{"formula": "cleavage of adsorbed SiH3CH3 to adsorbed SiH2CH3 plus adsorbed H on Ru/Si-terminated CsCl-type RuSi(110) precovered to 3.1 PF3 per nm²", "case": "slab area 0.97 × 10⁻¹⁴ cm² per cell", "xc": "r2SCAN+rVV10//rev-vdW-DF2", "remark": "the same calculation in rev-vdW-DF2 missed its lab check on clean surfaces' barriers", "reverse activation barrier from the separately adsorbed products [eV]": 0.47, "apparent activation barrier, referenced to the gas-phase reactant [eV]": -1.18, "transition-state energy relative to that on the clean surface, both referenced to the gas phase [eV]": 0.23}
{"formula": "alpha-Al2O3", "sg": "R-3c", "case": "Y on Al's site next to a vacancy of Al, in its lowest form at each charge", "xc": "HSE06 hybrid DFT", "remark": "not checked against measurements", "defect level E(-1/-3) − E_v, hydrostatic strain with ΔV/V₀ = -1.5% [eV]": 2.012, "defect level E(-1/-3) − E_v, hydrostatic strain with ΔV/V₀ = +1.5% [eV]": 1.917, "(-1/-3) charge transition level above the VBM at -2% biaxial strain in the (001) plane [eV]": 2.046, "(-1/-3) charge transition level above the VBM at +2% biaxial strain in the (001) plane [eV]": 1.690, "Fermi level above E_V at which the stable charge state changes between -1 and -3, for the lowest-energy defect orientation at -1% strain under uniaxial stress along [100] [eV]": 1.990, "Fermi level above E_V at which the stable charge state changes between -1 and -3, for the lowest-energy defect orientation at +1% strain under uniaxial stress along [100] [eV]": 1.935}
{"formula": "the aqueous cleavage of the Si-Si bond of SiHF-Si on an edge of a ten-atom cage cut from silicon and capped with H, as on a (100) face (a cluster model of silicon) by acid hydrolysis with H3O⁺", "case": "3 further explicit waters, etchant at 1 mol/L, a second alternative to the lowest path found, associative path", "xc": "r2SCAN-D4/SMD//B3LYP-D4", "remark": "this method missed its lab check; rough, as a constrained structure stands in for a saddle; probably too high, as the hydronium must stay beside the bond", "ΔG‡ at 25 °C (maximum rise in G from the reactants or any prior minimum) [kJ/mol]": 151.3}
{"formula": "MFM capacitor at 0 V (ferroelectric: tetragonal P4mm PbZr0.5Ti0.5O3 (001), both electrodes: Ir (001))", "case": "17 cation planes thick, ending in PbO, ordered alloy, fcc Ir strained to fit the film, abrupt single-domain model", "xc": "PBEsol with a finer k-mesh on r2SCAN+rVV10 geometries", "remark": "the same calculation in r2SCAN+rVV10 missed its lab check; includes any change in the interface's bonding", "change in electron barrier height on polarisation reversal (pointing away from the electrode minus towards it) [eV]": -0.08}
{"formula": "gaseous Ge(SiCl3)Cl3", "case": "name: trichloro(trichlorosilyl)germane", "xc": "binary-encounter-Bethe (BEB) theory on Hartree-Fock orbitals with an ωB97M-V threshold", "remark": "this method missed its lab check", "total electron ionization (EI) cross-section maximum [Å²]": 22.3}
{"formula": "reaction Co(iPr-dad)2(g) + SiH4(g) → CoSi(s) + iPr-dad(g) + CH3CH(CH3)NCCHNC(CH3)CH3(g) + 3 H2(g)", "case": "iPr-dad: 1,4-diisopropyl-1,4-diazabutadiene", "xc": "RPBE//rev-vdW-DF2", "remark": "this method missed its lab check, putting depositions too far uphill", "ΔE_el for the reaction [eV]": -0.10, "reaction Gibbs energy at 200 °C with all gaseous species at partial pressures of 1 bar [eV]": -2.60, "reaction Gibbs energy at 300 °C with all gaseous species at partial pressures of 1 bar [eV]": -3.05, "reaction Gibbs energy at 400 °C with all gaseous species at partial pressures of 1 bar [eV]": -3.50}
{"formula": "vanadium nitride", "sg": "P-6m2", "case": "zirconium diffusion by exchange with a vacancy, substitutional on the V site, paired with a V vacancy, chemical potentials limited by the elemental phases or spontaneous vacancy formation, competing compounds neglected", "xc": "PBEsol on r2SCAN geometries", "remark": "the same calculation in r2SCAN missed its lab check; a structure wasn't relaxed in its final electronic state; diffusion in real samples may be far faster", "E_a for diffusion, equilibrium c_v, V-rich [eV]": 6.80, "E_a for diffusion, equilibrium c_v, N-rich [eV]": 4.04}
{"formula": "ordered GeSe0.25S0.75", "sg": "P-1", "case": "gallium-on-germanium substitution, chemically ordered alloy, 2i site, 3 S neighbors, mean bond length 2.44 Å", "xc": "DD-RSH-CAM", "remark": "a charge may not be stable; this method missed its lab check", "transition level ε(0/+1) measured from the VBM [eV]": 0.37, "transition level ε(0/+1) measured down from the CBM [eV]": 1.20, "transition level ε(-1/0) measured from the VBM [eV]": 0.57, "transition level ε(-1/0) measured down from the CBM [eV]": 1.00}
{"formula": "V_O defect in the interface region of a-Al2O3 on a-SiO2", "case": "0.9 Å into the amorphous SiO2 from interface 1, total charge 0, reaction: Si-Si + H2O → Si-OH + H-Si", "xc": "r2SCAN+rVV10", "remark": "one path at one site in one model; an end point may not be fully relaxed; more than one step, with one saddle converged; not checked against measurements", "transition-state energy relative to the isolated neutral site and gas-phase H2O [eV]": 1.41}
{"formula": "In-Zn-O in the amorphous phase (In:Zn at. ratio 2:1)", "case": "Zn atom (bonded to 4 O; 3.57 Å from the defect) at an O vacancy (charge 0; the missing O was bonded to 3 In; nearest metals In at 1.6 Å, In at 2.0 Å, In at 2.1 Å, Zn at 3.6 Å and Zn at 3.6 Å)", "xc": "r2SCAN meta-GGA", "remark": "such values missed their lab check; a learned potential made the glass; the sign means little, as η is near 1", "⁶⁷Zn quadrupole coupling constant (C_Q) [MHz]": 20.1, "quadrupolar asymmetry parameter η_Q": 0.98}
{"formula": "(101) surface of α-cristobalite SiO2 with 4.9 Q³ silanols per nm²", "case": "reaction O-Sn(OMe)3* + NH3 → O-Sn(NH2)(OMe)2* + MeOH (co-reactant's ligand exchange; following O-H* + Sn(OMe)4 → O-Sn(OMe)3* + MeOH; the grafted Sn is bonded to one O and one OH of the surface), simulation box cross-sectional area: 1.63 nm2", "xc": "transition-state theory on r2SCAN+rVV10", "remark": "this method missed its lab check on barriers; the products lie above the transition state", "log10(k_f/s⁻¹) at 100 °C starting from the adsorbed pre-reaction complex": 5.3, "log10(k_f/s⁻¹) at 200 °C starting from the adsorbed pre-reaction complex": 6.9, "log10(k_f/s⁻¹) at 300 °C starting from the adsorbed pre-reaction complex": 8.0, "log10(k_f/s⁻¹) at 400 °C starting from the adsorbed pre-reaction complex": 8.8}
{"formula": "reaction Ti(N(CH3)2)2Cl2* → Ti(CH3NCH2)(N(CH3)2)Cl2* + H* on Si-terminated C54-TiSi2(111) precovered with 8.8 Si per nm²", "case": "slab area 1.36 × 10⁻¹⁴ cm² per cell", "xc": "harmonic transition-state theory on optB88-vdW//rev-vdW-DF2", "remark": "the same calculation in rev-vdW-DF2 missed its lab check on clean surfaces' barriers; may be too fast, as any rise to the separated fragments isn't counted", "log10 k_fwd (s⁻¹) at 200 °C": 5.3, "log10 k_fwd (s⁻¹) at 300 °C": 6.7, "log10 k_fwd (s⁻¹) at 400 °C": 7.8, "common logarithm of the reaction probability per molecule striking the surface from the gas at 300 °C": -4.7}
{"formula": "the reaction CH3CH2I* → CH3CHI* + H* on Mo(110) precovered with 10.7 O per nm²", "case": "1.12 nm² cell", "xc": "harmonic transition-state theory on optB88-vdW//rev-vdW-DF2", "remark": "the same calculation in rev-vdW-DF2 missed its lab check on clean surfaces' barriers; the layer rearranges into a higher form than its reference, and a lower one may exist; an adsorbed state may be short-lived; the layer rearranges into a lower form than its reference; the layer has a lower arrangement that the search missed; further bonds break past the saddle", "log10(k_rev/s⁻¹) at 300 °C, per site at unit coverages": 6.2}
{"formula": "adsorbed CH3F on a bare monoclinic HfO2 (-111) surface", "case": "not dissociated, surface concentration 0.76E14 cm-2", "xc": "rev-vdW-DF2//r2SCAN+rVV10", "remark": "not checked against measurements", "adsorption energy, defined as E(adsorbate/surface) − E(surface) − E(free adsorbate) [eV]": -0.64}
{"formula": "gallium arsenide", "case": "defect pair of a gallium-on-arsenic antisite defect and an oxygen-on-arsenic substitution, charge 0, spin 1/2, about C1 symmetry, nucleus: As with 4 Ga at 2.44 to 2.60 Å, 3.8 Å from the atom with the most spin", "xc": "r2SCAN on HSE06 geometries", "arsenic-75 quadrupolar coupling constant C_Q [MHz]": -16.6, "integrated spin magnetization in the atom's Voronoi volume [electrons]": 0.026}
{"formula": "*N2O → *N2 + *O on CH2CHCH2*-precovered Ir(111), 2.9 CH2CHCH2* nm⁻²", "case": "slab area 1.03 × 10⁻¹⁴ cm² per cell", "xc": "r2SCAN+rVV10//rev-vdW-DF2", "remark": "not checked against measurements", "reaction energy relative to isolated adsorbed species, without coadsorbate interactions [eV]": -2.07}
{"formula": "ordered Mg0.75Cd0.25Te", "sg": "P-43m", "case": "sodium-on-cadmium substitution, alloy with ordered site occupancies", "xc": "r2SCAN+rVV10 with HSE06 band edges", "remark": "a further charge may be stable; this method missed its lab check", "most positive stable charge [e]": 0.00, "q_min (lowest stable charge state) [e]": -1}
{"formula": "W on an interfacial Si site (coincidence interface, Si-terminated CoSi2(111) / Ta-terminated WC-type TaN(0001))", "case": "one solute atom per 0.86 nm², with TaN strained -2.2% and -2.2% to fit a 7:12 surface-cell match at 10.9° rotation", "xc": "RPBE", "remark": "the same calculation in r2SCAN missed its lab check; an idealized interface, with no sites tried inside the TaN; may depend strongly on the coverage; the conductor would break within itself first", "Rice-Wang change in cleavage work per impurity atom (negative when embrittling), impurity left on the CoSi2 side of the cleaved interface [eV]": 0.09}
{"formula": "flat-held layered hexagonal Zn0.67Mg0.33O containing Se substituents on 4.17% of anion sites", "case": "zero stress, one Zn32Mg16O46Se2 special quasirandom structure (SQS)", "xc": "DFT-LDA", "remark": "not checked against measurements", "ΔE vs. wurtzite (B4) [meV per formula unit]": 82.8}
{"formula": "rutile GeO2", "sg": "P42/mnm", "case": "Ru on Ge's site, net spin 2 μB at charge 0 and 1 μB at charge -1", "xc": "r2SCAN meta-GGA", "remark": "such barriers missed their lab check, and real ones can be far lower", "classical electron capture barrier at charge 0 from the configuration coordinate diagram [eV]": 0.07, "Marcus activation energy for electron capture by the defect in charge state 0 [eV]": 0.07, "E_b,p (classical, CC diagram, q = -1 before capture) [eV]": 0.93, "Marcus barrier for hole capture in charge state -1 [eV]": 0.93}
{"formula": "iridium oxide", "sg": "P4_2/mnm", "case": "rutile-type, [010] shear of (001) planes, otherwise stress-free", "xc": "r2SCAN meta-GGA", "remark": "run without spin, though a magnetic state lies lower at the highest stress", "minimum phonon frequency over q-points commensurate with a small supercell at a shear strain of 35% (excluding acoustic modes at Γ, imaginary given as negative) [THz]": 2.08}
{"formula": "non-crystalline In–Ga–Zn oxide with [In]:[Ga]:[Zn] = 4:1:1", "case": "O atom (bonded to 3 In and 1 Zn; 2.88 Å from the defect) at an O vacancy holding one H (charge -1; as H on metal; the missing O was bonded to 3 In; nearest metals In at 2.0 Å, In at 2.1 Å, In at 2.3 Å, In at 3.1 Å and In at 3.3 Å)", "xc": "HSE06 on r2SCAN geometries", "remark": "such values missed their lab check; a learned potential made the glass; metals trap two of the electrons, and in HSE06 such forms are almost never as stable as charge +1; includes a lasting rearrangement of the glass", "¹⁷O quadrupolar coupling constant C_Q [MHz]": -2.26}
{"formula": "Langmuir–Hinshelwood step RhCl(CO)2* + Al* → Rh(CO)2* + AlCl* on the (211) surface of Rh precovered with 5.6 Al per nm²", "case": "slab area 1.07 × 10⁻¹⁴ cm² per cell", "xc": "harmonic transition-state theory on rev-vdW-DF2", "remark": "this method missed its lab check on clean surfaces' barriers; a ligand is bound by another atom than usual; an adsorbed state may be short-lived; it may split as it lands; may be too fast, as any rise to the separated fragments isn't counted", "lg(k_f/s⁻¹) at 200 °C, site-normalised, unit coverages": 11.2, "lg(k_f/s⁻¹) at 300 °C, site-normalised, unit coverages": 11.6, "lg(k_f/s⁻¹) at 400 °C, site-normalised, unit coverages": 11.8}
{"formula": "a free-standing (-111) film of 6 cation layers cut from monoclinic (P21/c) ZrO2", "case": "with 2 H2O taken up on each face, doped with 1 Sr for Zr and 1 O vacancy per 44 Å² cell, dopants in the second cation layer", "xc": "one-shot HSE06 on r2SCAN+rVV10 orbitals and geometries", "remark": "the same calculation in r2SCAN+rVV10 missed its lab check", "strontium segregation energy relative to the mid-slab position, negative values favorable [eV per Sr]": -0.228}